Computed values

Nd2NiO4 in I4/mmm, No. 139
functional: r²SCAN+U
electron density-of-states effective mass: 0.48 m_0
effective density of states for electrons at room temperature: 8.3e+18 cm^-3
energy separation to the next conduction band of the same spin: 1.32 eV
effective mass of holes: 0.98 m_0
hole DOS mass mdh: 3.2 m_0
effective valence band density of states (300 K): 1.5e+20 cm^-3

NaNbO3 in Pnma
functional: DFT-r2SCAN
electron density-of-states effective mass: 1.6 m_0
effective density of states for electrons at room temperature: 5.3e+19 cm^-3
gap to the next-higher conduction band: 0.00 eV
effective mass of holes: 4.3 m_0
hole DOS mass mdh: 14 m_0
effective valence band density of states (300 K): 1.3e+21 cm^-3

MnH2P4O12 in P21/c
functional: r²SCAN+U
electron density-of-states effective mass: 0.53 m_0
effective density of states for electrons at room temperature: 9.6e+18 cm^-3
energy separation to the next conduction band of the same spin: 0.83 eV
hole DOS mass mdh: 16 m_0
effective valence band density of states (300 K): 1.6e+21 cm^-3
energy separation to the next valence band of the same spin: 0.41 eV

C14H14B2N2O12Pt in P-1
functional: r²SCAN+rVV10
electron density-of-states effective mass: 6.5 m_0
effective density of states for electrons at room temperature: 4.1e+20 cm^-3
gap to the next-higher conduction band: 0.01 eV
effective mass of holes: 1.8 m_0
hole DOS mass mdh: 5.0 m_0
effective valence band density of states (300 K): 2.8e+20 cm^-3

Ag2CuP4O12 in C2/c, No. 15
functional: DFT-r2SCAN
electron density-of-states effective mass: 16 m_0
effective density of states for electrons at room temperature: 1.6e+21 cm^-3
energy separation to the next conduction band of the same spin: 0.00 eV
spin splitting between the conduction band edges: 2.01 eV
effective mass of holes: 5.1 m_0
hole DOS mass mdh: 9.8 m_0

clinopyroxene CaZnGe2O6 in C2/c
functional: DFT-r2SCAN
electron density-of-states effective mass: 0.36 m_0
effective density of states for electrons at room temperature: 5.4e+18 cm^-3
gap to the next-higher conduction band: 2.24 eV
effective mass of holes: 4.6 m_0
hole DOS mass mdh: 8.4 m_0
effective valence band density of states (300 K): 6.1e+20 cm^-3

CaMg2MnS4 in I4/mmm, No. 139
functional: DFT-r2SCAN
electron density-of-states effective mass: 0.92 m_0
effective density of states for electrons at room temperature: 2.2e+19 cm^-3
energy separation to the next conduction band of the same spin: 0.04 eV
effective mass of holes: 1.4 m_0
hole DOS mass mdh: 4.3 m_0
effective valence band density of states (300 K): 2.2e+20 cm^-3

Tl4Pa3NpO12 in Im-3m, No. 229
functional: DFT-r2SCAN
electron density-of-states effective mass: 12 m_0
effective density of states for electrons at room temperature: 1.1e+21 cm^-3
energy separation to the next conduction band of the same spin: 0.17 eV
effective mass of holes: 35 m_0
hole DOS mass mdh: 13 m_0
effective valence band density of states (300 K): 1.2e+21 cm^-3

Li2SrHfCl8 in P-1
functional: r²SCAN+rVV10
electron density-of-states effective mass: 3.3 m_0
effective density of states for electrons at room temperature: 1.5e+20 cm^-3
gap to the next-higher conduction band: 0.20 eV
effective mass of holes: 3.5 m_0
hole DOS mass mdh: 4.0 m_0
effective valence band density of states (300 K): 2e+20 cm^-3

Ba2Fe2O5 in P4/mmm, No. 123
functional: r²SCAN+U
electron density-of-states effective mass: 0.81 m_0
effective density of states for electrons at room temperature: 1.8e+19 cm^-3
energy separation to the next conduction band of the same spin: 0.84 eV
effective mass of holes: 1.3 m_0
hole DOS mass mdh: 6.8 m_0
effective valence band density of states (300 K): 4.5e+20 cm^-3

RaV2O5 in Pmmn, No. 59
functional: r²SCAN+U
electron density-of-states effective mass: 12 m_0
effective density of states for electrons at room temperature: 1.1e+21 cm^-3
energy separation to the next conduction band of the same spin: 0.02 eV
effective mass of holes: 9.6 m_0
hole DOS mass mdh: 15 m_0
effective valence band density of states (300 K): 1.4e+21 cm^-3

Rb2LiAlCl6 in Fm-3m, No. 225
functional: r²SCAN+rVV10
electron density-of-states effective mass: 0.56 m_0
effective density of states for electrons at room temperature: 1.1e+19 cm^-3
gap to the next-higher conduction band: 1.77 eV
effective mass of holes: 1.8 m_0
hole DOS mass mdh: 6.9 m_0
effective valence band density of states (300 K): 4.5e+20 cm^-3

Cs2PdI3Br in Amm2
functional: r²SCAN+rVV10
electron density-of-states effective mass: 1.3 m_0
effective density of states for electrons at room temperature: 3.9e+19 cm^-3
gap to the next-higher conduction band: 3.48 eV
effective mass of holes: 1.4 m_0
hole DOS mass mdh: 2.1 m_0
effective valence band density of states (300 K): 7.8e+19 cm^-3

BaAl2H8 in R-3m, No. 166
functional: DFT-r2SCAN
electron density-of-states effective mass: 0.57 m_0
effective density of states for electrons at room temperature: 1.1e+19 cm^-3
gap to the next-higher conduction band: 0.64 eV
effective mass of holes: 1.3 m_0
hole DOS mass mdh: 5.3 m_0
effective valence band density of states (300 K): 3.1e+20 cm^-3

Cs2TlAsF6 in Fm-3m, No. 225
functional: DFT-r2SCAN
electron density-of-states effective mass: 1.3 m_0
effective density of states for electrons at room temperature: 3.7e+19 cm^-3
gap to the next-higher conduction band: 0.00 eV
effective mass of holes: 0.39 m_0
hole DOS mass mdh: 0.38 m_0
effective valence band density of states (300 K): 5.9e+18 cm^-3

Sr2VMoO6 in Fmm2, No. 42
functional: r²SCAN+U
electron density-of-states effective mass: 2.8 m_0
effective density of states for electrons at room temperature: 1.2e+20 cm^-3
energy separation to the next conduction band of the same spin: 0.02 eV
effective mass of holes: 4.1 m_0
hole DOS mass mdh: 8.6 m_0
effective valence band density of states (300 K): 6.3e+20 cm^-3

HfGeO4 in I41/a
functional: DFT-r2SCAN
electron density-of-states effective mass: 2.5 m_0
effective density of states for electrons at room temperature: 1e+20 cm^-3
gap to the next-higher conduction band: 0.63 eV
effective mass of holes: 3.3 m_0
hole DOS mass mdh: 9.8 m_0
effective valence band density of states (300 K): 7.7e+20 cm^-3

Cs3Sm3PuS8 in R-3m
functional: r²SCAN+rVV10
electron density-of-states effective mass: 6.5 m_0
effective density of states for electrons at room temperature: 4.1e+20 cm^-3
energy separation to the next conduction band of the same spin: 0.09 eV
spin splitting between the conduction band edges: 1.14 eV
effective mass of holes: 1.8 m_0
hole DOS mass mdh: 1.9 m_0

Al5O3N3 in Pmm2, No. 25
functional: DFT-r2SCAN
electron density-of-states effective mass: 0.61 m_0
effective density of states for electrons at room temperature: 1.2e+19 cm^-3
gap to the next-higher conduction band: 0.22 eV
effective mass of holes: 2.8 m_0
hole DOS mass mdh: 11 m_0
effective valence band density of states (300 K): 9.2e+20 cm^-3

SmPO4 in P21/c
functional: DFT-r2SCAN
electron density-of-states effective mass: 1.6 m_0
effective density of states for electrons at room temperature: 5.3e+19 cm^-3
gap to the next-higher conduction band: 0.00 eV
effective mass of holes: 4.4 m_0
hole DOS mass mdh: 5.2 m_0
effective valence band density of states (300 K): 3e+20 cm^-3

Rb2U2O7 in P21/c
functional: DFT-r2SCAN
electron density-of-states effective mass: 11 m_0
effective density of states for electrons at room temperature: 9.6e+20 cm^-3
gap to the next-higher conduction band: 0.00 eV
effective mass of holes: 3.6 m_0
hole DOS mass mdh: 3.6 m_0
effective valence band density of states (300 K): 1.7e+20 cm^-3

Sr3SbCl3 in Pm-3m, No. 221
functional: r²SCAN+rVV10
electron density-of-states effective mass: 1.3 m_0
effective density of states for electrons at room temperature: 3.7e+19 cm^-3
gap to the next-higher conduction band: 0.00 eV
effective mass of holes: 0.47 m_0
hole DOS mass mdh: 1.1 m_0
effective valence band density of states (300 K): 2.7e+19 cm^-3

ordered Cs0.5K0.5SnSb in P3m1, No. 156
functional: r²SCAN+rVV10
electron density-of-states effective mass: 0.13 m_0
effective density of states for electrons at room temperature: 1.2e+18 cm^-3
gap to the next-higher conduction band: 0.41 eV
effective mass of holes: 0.31 m_0
hole DOS mass mdh: 0.78 m_0
effective valence band density of states (300 K): 1.7e+19 cm^-3

LiSr2PuSe4 in P2/m
functional: r²SCAN+rVV10
electron density-of-states effective mass: 9.7 m_0
effective density of states for electrons at room temperature: 7.6e+20 cm^-3
energy separation to the next conduction band of the same spin: 0.23 eV
effective mass of holes: 2.8 m_0
hole DOS mass mdh: 3.0 m_0
effective valence band density of states (300 K): 1.3e+20 cm^-3